First-principles data

PBEsol run on NdSBr (P21/c), (0 1 0) facet, slab thickness = 10.5 Å finished: mean NN distance = 2.729 Å, slab thickness between the outermost nuclei = 9.349 Å, minimum atomic pair distance r_min = 2.554 Å
r²SCAN run on SrY4Rh5 (P4/mmm), (110) surface, 9.6 Å film finished: mean NN distance = 2.828 Å, slab thickness between the outermost nuclei = 8.248 Å, minimum atomic pair distance r_min = 2.689 Å
PBEsol run on Fe5Pt3PdNi (P4mm), (1 1 0) facet, slab thickness = 7.5 Å finished: mean NN distance = 2.530 Å, slab thickness between the outermost nuclei = 5.765 Å, minimum atomic pair distance r_min = 2.353 Å
r²SCAN run on La5In3 (I4/mcm), (1 0 1) facet, slab thickness = 13.8 Å finished: mean NN distance = 3.270 Å, slab thickness between the outermost nuclei = 12.24 Å, minimum atomic pair distance r_min = 3.021 Å
r²SCAN run on VMo2 (C2/m), (001) surface, 8.7 Å film finished: mean NN distance = 2.580 Å, slab thickness between the outermost nuclei = 6.462 Å, minimum atomic pair distance r_min = 2.554 Å
HSE06 run on K2PtCl6-type potassium hexachlorotitanate(IV), (1 1 1) facet, slab thickness = 22.5 Å finished: mean NN distance = 2.580 Å, slab thickness between the outermost nuclei = 19.93 Å, minimum atomic pair distance r_min = 2.314 Å
r²SCAN run on Ca2PdCuAl4 (Amm2), (0 1 0) facet, slab thickness = 4.2 Å finished: mean NN distance = 2.610 Å, slab thickness between the outermost nuclei = 2.608 Å, minimum atomic pair distance r_min = 2.467 Å
r²SCAN run on BaAg2Ge2 (I4/mmm), (1 0 0) facet, slab thickness = 4.6 Å finished: mean NN distance = 2.695 Å, slab thickness between the outermost nuclei = 2.428 Å, minimum atomic pair distance r_min = 2.452 Å
PBEsol run on hcp elemental barium (P63/mmc), (10-10) facet, slab thickness = 11.3 Å finished: mean NN distance = 4.243 Å, slab thickness between the outermost nuclei = 8.411 Å, minimum atomic pair distance r_min = 4.221 Å
r²SCAN run on SrZn2InGa (I4mm), (1 0 0) facet, slab thickness = 8.8 Å finished: mean NN distance = 2.710 Å, slab thickness between the outermost nuclei = 7.000 Å, minimum atomic pair distance r_min = 2.439 Å
r²SCAN run on RhSn2 (Fm-3m), (111) surface, 10.9 Å film finished: mean NN distance = 2.724 Å, slab thickness between the outermost nuclei = 9.199 Å, minimum atomic pair distance r_min = 2.693 Å
r²SCAN run on MgPd2As (Pnma), (0 0 1) facet, slab thickness = 11.2 Å finished: mean NN distance = 2.538 Å, slab thickness between the outermost nuclei = 10.09 Å, minimum atomic pair distance r_min = 2.422 Å
r²SCAN run on Hf2Nb2Zn (I4/mmm), (1 1 0) facet, slab thickness = 7.0 Å finished: mean NN distance = 2.805 Å, slab thickness between the outermost nuclei = 4.729 Å, minimum atomic pair distance r_min = 2.718 Å
HSE06 run on K2Na2HgAs2 (R-3m), (11-20) surface, 8.0 Å film finished: mean NN distance = 2.827 Å, slab thickness between the outermost nuclei = 6.116 Å, minimum atomic pair distance r_min = 2.471 Å
r²SCAN run on Mg4PtCu (I422), (1 0 0) facet, slab thickness = 6.4 Å finished: mean NN distance = 2.625 Å, slab thickness between the outermost nuclei = 5.166 Å, minimum atomic pair distance r_min = 2.603 Å
r²SCAN run on ordered Ta1.5Nb0.5Mo (P4/mmm), (1 1 0) facet, slab thickness = 9.1 Å finished: mean NN distance = 2.711 Å, slab thickness between the outermost nuclei = 6.764 Å, minimum atomic pair distance r_min = 2.659 Å